r2SCAN+rVV10 with HSE06 band edges run on F-43m InSb(110) on P-4m2 HgCdTe2(100) [zincblende (110)], fit 2 finished: valence band offset Ev(film) − Ev(substrate) = 0.448 eV, conduction band offset Ec(film) − Ec(substrate) = 0.104 eV
r2SCAN+rVV10 run on P-3m1 SrMg2Sb2(10-11) on P-3m1 BaMg2Sb2(10-11) finished: interface separation energy = 1.04 J m⁻², shortest nearest-neighbor distance across the interface = 2.86 Å, dipole potential step across the interface = 0.234 eV